Zn4Y3Sr in No. 123 was studied in r²SCAN, where its real part of the dielectric function at 633 nm equals 0.51 and its ε_2 at 633 nm equals 17. Within r²SCAN, Fe2TmGe2 in No. 139 is found to have a real part of the dielectric function at 633 nm of -0.84 and an ε_2 at 633 nm of 16. Within r²SCAN, Zr10Ga6C in P-31m is found to have a real part of the dielectric function at 633 nm of 1.2 and an ε_2 at 633 nm of 18. Within r²SCAN, ZnFe2 in No. 141 is found to have a real part of the dielectric function at 633 nm of -8.5 and an ε_2 at 633 nm of 21. SrPt2Ga in R-3m was studied in r²SCAN, where its real part of the dielectric function at 633 nm equals -5.9 and its ε_2 at 633 nm equals 13. ScRh6As4 in P-6m2 was studied in r²SCAN, where its real part of the dielectric function at 633 nm equals 11 and its ε_2 at 633 nm equals 22. CuTa2Te4 in Pm was studied in r²SCAN, where its real part of the dielectric function at 633 nm equals 9.3 and its ε_2 at 633 nm equals 6.4. Mg2CuAu4 in I4/mmm was studied in r²SCAN, where its real part of the dielectric function at 633 nm equals -15 and its ε_2 at 633 nm equals 13.